- HfZr₂SiO₈ (P2/m): DFT-PBEsol volumetric mass density 6.264 g/cc, average nearest-neighbour interatomic distance 1.953 Å, lattice parameter a 4.667 Å, cell length b 3.127 Å, lattice parameter c 9.395 Å, conventional unit-cell parameter β 91.50 °
- TbCo₂Ni₃ (Cmmm), +1% biaxial strain in the (100) plane: PET-OMat-S (machine-learned potential) volume 13.8 Å³/atom
- PbSnNF (Amm2): DFT (LDA) hole conductivity effective mass (directional harmonic mean) 0.678 m0
- Sn₃S₂Se (I4/mmm): PET-OMat-S (machine-learned potential) volume 25.9 Å³/atom